crystal	symmetry	theory	result
Cs3Ca2F7	I4/mmm	r²SCAN	K0 43 GPa
NaIn2CrCl6	P21/c	r2SCAN+U+rVV10	E_form -1.36 eV per atom
Sr3B6O11(OH)2	P-1	r²SCAN	closest H–O contact distance 0.97 Å; closest B–O contact distance 1.34 Å; closest Sr–O contact distance 2.43 Å
Li3TbEr2Se6	C2/m	r²SCAN	out-of-plane hole effective mass (⊥ ab) 0.36 m0; a-axis hole mass mh,a 1.8 m0; b-axis hole mass mh,b 1.8 m0